DFT results

With r²SCAN+rVV10, we obtain for PdTi2S6 (space group P-1) (at 600 K) a median speed (heat carriers along the best direction) of 2.9 km/s and a median lifetime (heat carriers along the best direction) of 3.2 ps.